Computed values

Formula	System	Method	Remark	E_seg (best site, relative to the matching site in bulk Al3Sc, negative if bound) [eV]
Zn on the Al site at the Σ5 (310)[001] symmetric tilt grain boundary of L1_2 Al3Sc	solute coverage of 0.95 nm⁻²	RPBE	not checked against measurements	-0.20